Simulation summary

Calculations on a surface Ni atom (bonded to 6 Al and 4 Ni, and to C of the adsorbate; 0.1 Å above the adsorbate-free surface's top heavy atom; one of 2 alike) beside intact adsorbed CoCp(CO)2 on bare NiAl(110) surface (surface coverage 1.08 nm⁻²) with r²SCAN+rVV10 yield a min. Ni-Al bond distance of 2.49 Å, a d_max(Ni–Al) of 2.58 Å, a minimum Ni–Ni bond length of 2.88 Å, a d_max(Ni–Ni) of 2.99 Å and a Ni(surface)-C(adsorbate) bond distance of 1.87 Å.